Computed values

- amorphous InGaZnO4 with a low mass density of 5.24 g cm⁻³, Zn atom (bonded to 5 O; 3.36 Å from the defect) at interstitial H (charge -1; as a hydroxyl; nearest metals Zn at 2.5 Å, In at 2.7 Å, In at 2.7 Å, Zn at 3.1 Å and In at 3.3 Å): LAK on r²SCAN geometries (remark: such values missed their lab check; a learned potential made the glass; it may ionize in a larger cell; metals trap two of the electrons, and in HSE06 such forms are almost never as stable as charge +1; includes a lasting rearrangement of the glass) quadrupole coupling C_Q of ⁶⁷Zn -15.8 MHz